Calculated properties

At the r2SCAN+rVV10//rev-vdW-DF2 level, the reaction Ni(PF3)4(g) + 1/3 Si3H8(g) → NiSi(s) + 4 PF3(g) + 4/3 H2(g), per Ni(PF3)4 consumed (remark: this method missed its lab check, putting depositions too far uphill) shows a reaction free energy at 200 °C with each gas at 1 bar of -1.61 eV, a reaction free energy at 300 °C with each gas at 1 bar of -2.18 eV and a reaction free energy at 400 °C with each gas at 1 bar of -2.74 eV. According to RPBE//rev-vdW-DF2, the reaction 1/2 [RhCl(CO)2]2(g) + 1/6 (CH3)2NNH2(g) → Rh(s) + 1/3 HCN(g) + 2 CO(g) + HCl(g) (remark: this method missed its lab check, putting depositions too far uphill) has a reaction free energy at 200 °C with each gas at 1 bar of 0.09 eV and a reaction free energy at 300 °C with each gas at 1 bar of -0.29 eV. At the optB88-vdW//rev-vdW-DF2 level, the overall reaction Ru(PF3)5(g) + 15 CH3CH2OH(g) → Ru(s) + 15 CH3CHO(g) + 5 PH3(g) + 15 HF(g) (remark: this method missed its lab check, putting depositions too far uphill) shows a reaction free energy at 400 °C with each gas at 1 bar of -0.37 eV.